{"compound": "AsBr2La2", "space_group": "P-3m1, trigonal", "method": "r²SCAN+rVV10", "dNN(La–As) [angstrom]": 3.01, "dNN(La–Br) [angstrom]": 3.09}
{"compound": "EuHNiSb", "space_group": "P3m1, trigonal", "method": "r²SCAN", "dNN(Ni–H) [angstrom]": 1.54, "dNN(Eu–H) [angstrom]": 2.51, "dNN(Ni–Sb) [angstrom]": 2.51}
{"compound": "Al2Ga8Zn", "space_group": "C2/m, monoclinic", "method": "r²SCAN", "Ga–Ga nearest-neighbor distance [angstrom]": 2.54, "dNN(Zn–Ga) [angstrom]": 2.59, "dNN(Ga–Al) [angstrom]": 2.70}
{"compound": "Cs5F2O4Tc", "space_group": "Amm2, orthorhombic", "method": "r²SCAN+rVV10", "dNN(Tc–O) [angstrom]": 1.83, "dNN(Cs–F) [angstrom]": 2.89, "dNN(Cs–O) [angstrom]": 2.90}
{"compound": "Cl3HoNSm", "space_group": "C2/m, monoclinic", "method": "r²SCAN+rVV10", "dNN(Ho–N) [angstrom]": 2.21, "dNN(Sm–N) [angstrom]": 2.34, "dNN(Ho–Cl) [angstrom]": 2.73, "dNN(Sm–Cl) [angstrom]": 2.81}
{"compound": "MoRuTi3", "space_group": "Cmcm, orthorhombic", "method": "r²SCAN", "dNN(Ti–Mo) [angstrom]": 2.61, "dNN(Ti–Ru) [angstrom]": 2.63}
{"compound": "H4Mn5O12V2", "space_group": "C2/m, monoclinic", "method": "r²SCAN+U", "dNN(O–H) [angstrom]": 0.97, "dNN(V–O) [angstrom]": 1.72, "dNN(Mn–O) [angstrom]": 2.09}
{"compound": "AgFe4Zr5", "space_group": "P4/mmm, tetragonal", "method": "r²SCAN", "dNN(Zr–Fe) [angstrom]": 2.73, "dNN(Zr–Ag) [angstrom]": 3.04}
{"compound": "Ag2CaCrF8", "space_group": "P2/m, monoclinic", "method": "r²SCAN+U", "dNN(Cr–F) [angstrom]": 1.91, "dNN(Ag–F) [angstrom]": 2.22, "dNN(Ca–F) [angstrom]": 2.22}
{"compound": "MgPt2Zr", "space_group": "Fm-3m, cubic", "method": "r²SCAN", "dNN(Mg–Pt) [angstrom]": 2.82, "dNN(Zr–Pt) [angstrom]": 2.82}
{"compound": "Ge2Mn2Tb", "space_group": "I4/mmm, tetragonal", "method": "r²SCAN", "dNN(Mn–Ge) [angstrom]": 2.51, "dNN(Tb–Ge) [angstrom]": 3.15}
{"compound": "MnSnSr", "space_group": "P4/nmm, tetragonal", "method": "r²SCAN", "dNN(Mn–Sn) [angstrom]": 2.85, "dNN(Sr–Sn) [angstrom]": 3.42}
{"compound": "Al8Cr4Er", "space_group": "I4/mmm, tetragonal", "method": "r²SCAN", "Cr–Cr nearest-neighbor distance [angstrom]": 2.59, "dNN(Cr–Al) [angstrom]": 2.60, "Al–Al nearest-neighbor distance [angstrom]": 2.73, "dNN(Er–Al) [angstrom]": 3.13}
{"compound": "Cu2PdPt3", "space_group": "P-3m1, trigonal", "method": "r²SCAN", "dNN(Pt–Cu) [angstrom]": 2.63, "Pd–Pd nearest-neighbor distance [angstrom]": 2.73}
{"compound": "Sr5InGa5", "space_group": "P-6m2", "method": "r²SCAN", "Ga–Ga nearest-neighbor distance [angstrom]": 2.67, "dNN(Sr–Ga) [angstrom]": 3.29, "dNN(Sr–In) [angstrom]": 3.35}
{"compound": "Ba3O9Pd2Th", "space_group": "P-3m1, trigonal", "method": "r²SCAN", "dNN(Pd–O) [angstrom]": 1.97, "dNN(Th–O) [angstrom]": 2.24, "dNN(Ba–O) [angstrom]": 2.75}
{"compound": "InNScZr2", "space_group": "P4/mmm, tetragonal", "method": "r²SCAN", "dNN(Sc–N) [angstrom]": 2.23, "dNN(Zr–N) [angstrom]": 2.25, "dNN(Zr–In) [angstrom]": 3.17}
{"compound": "YRhZn4", "space_group": "F-43m", "method": "r²SCAN", "Zn–Zn nearest-neighbor distance [angstrom]": 2.51, "dNN(Rh–Zn) [angstrom]": 2.97, "dNN(Y–Zn) [angstrom]": 2.98}
{"compound": "AgCl6OsRb", "space_group": "P1, triclinic", "method": "r²SCAN+rVV10", "dNN(Os–Cl) [angstrom]": 2.28, "dNN(Ag–Cl) [angstrom]": 2.55, "dNN(Rb–Cl) [angstrom]": 3.16}
{"compound": "LaRuZn", "space_group": "P21/c", "method": "r²SCAN", "Ru–Ru nearest-neighbor distance [angstrom]": 2.58, "dNN(Ru–Zn) [angstrom]": 2.58, "dNN(La–Ru) [angstrom]": 2.63}
{"compound": "SrGa2Br4", "space_group": "C2/m", "method": "r²SCAN+rVV10", "dNN(Ga–Br) [angstrom]": 2.83, "dNN(Sr–Br) [angstrom]": 3.00}
{"compound": "AuIn2LaPt", "space_group": "P4/nmm, tetragonal", "method": "r²SCAN", "dNN(Pt–In) [angstrom]": 2.61, "dNN(Au–In) [angstrom]": 2.74, "dNN(La–Pt) [angstrom]": 3.46}
{"compound": "As2MnPd", "space_group": "Pmn2_1, orthorhombic", "method": "r²SCAN", "dNN(Mn–As) [angstrom]": 2.56, "dNN(Pd–As) [angstrom]": 2.58}
{"compound": "F4K2O2Tc", "space_group": "C2/m, monoclinic", "method": "r²SCAN", "dNN(Tc–O) [angstrom]": 1.75, "dNN(Tc–F) [angstrom]": 1.95, "dNN(K–F) [angstrom]": 2.81}
{"compound": "Ir5Sc6Sn", "space_group": "Immm, orthorhombic", "method": "r²SCAN", "dNN(Sc–Ir) [angstrom]": 2.77, "dNN(Sc–Sn) [angstrom]": 2.89}
{"compound": "K4NpO12U3", "space_group": "Im-3m, cubic", "method": "r²SCAN+U", "dNN(Np–O) [angstrom]": 2.15, "dNN(U–O) [angstrom]": 2.15, "dNN(K–O) [angstrom]": 3.04}
{"compound": "6H-rubidium nickel trifluoride", "method": "r²SCAN+U", "dNN(Ni–F) [angstrom]": 2.01, "dNN(Rb–F) [angstrom]": 2.91}
{"compound": "Au2Te3Zr", "space_group": "P2_1/m, monoclinic", "method": "r²SCAN+rVV10", "dNN(Au–Te) [angstrom]": 2.72, "dNN(Zr–Te) [angstrom]": 2.78}
{"compound": "monoclinic caesium tetraiodocadmate", "space_group": "P2_1/m, monoclinic", "method": "r²SCAN+rVV10", "dNN(Cd–I) [angstrom]": 2.77, "dNN(Cs–I) [angstrom]": 3.79}
{"compound": "Cs2F6Tl", "space_group": "Fm-3m, cubic", "method": "r²SCAN", "dNN(Tl–F) [angstrom]": 2.11, "dNN(Cs–F) [angstrom]": 3.25}
{"compound": "InNi5P", "space_group": "P4/mmm, tetragonal", "method": "r²SCAN", "dNN(Ni–P) [angstrom]": 2.22, "dNN(Ni–In) [angstrom]": 2.58}
{"compound": "Bi2Pd8Zn", "space_group": "C2/m, monoclinic", "method": "r²SCAN", "dNN(Pd–Zn) [angstrom]": 2.65, "dNN(Pd–Bi) [angstrom]": 2.73, "Pd–Pd nearest-neighbor distance [angstrom]": 2.73}